Calculated properties

Calculations on the (010) facet of In2GaAsSb2 (Imm2, no. 44) (13.5 Å film) with PBE+D3 yield a vacuum work function of 4.5 eV.

Calculations on a 2D sheet of Zn2PBr (R3m, no. 160) (2 layers) with HSE yield a calculated bandgap energy of 0.9 eV.

With DFT-LDA, we obtain for Pb substituting for In in MnIn2TiO6 (P-6m2) (1 in 6) a DOS within ~0.4 eV of E_F of 0.226 states/eV per atom, a spin polarization near the Fermi level of -15.33 %, a net spin magnetic moment per cell of 10.75 μB and a maximum atom-resolved spin moment of 3.209 μB.

With r²SCAN, we obtain for a 2D sheet of NiPS3 (remark: not the ground state) a calculated bandgap energy of 0.8 eV.

Calculations on a Te dopant on a Br site (Te(Br)) in TiOBr (Pmmn, no. 59) (25% Te) with r²SCAN+rVV10 yield an a-axis lattice constant of 3.425 Å, a cell length b of 3.884 Å, a lattice parameter c of 8.522 Å, a ⟨d_NN⟩ (dopant site, 2-fold coordination) of 2.604 Å and a relative change in volume per atom of 5.774 %.

In experiments on ZnO (P63mc), the ionisation energy is 7.82 eV (photoemission threshold). With GGA-PBE, we obtain for the (001) facet of rocksalt ZnO (Fm-3m, no. 225) (13.0 Å film) an IP of 5.2 eV.

With GGA-PBE, we obtain for ordered GaP0.5As0.5 (P-4m2, no. 115) an a-axis lattice constant of 3.978 Å and a lattice parameter c of 11.24 Å.

Calculations on Sc6In2CN (Fm-3m, no. 225) with SevenNet-l3i5 (machine-learned potential) yield an incompressibility of 94 GPa.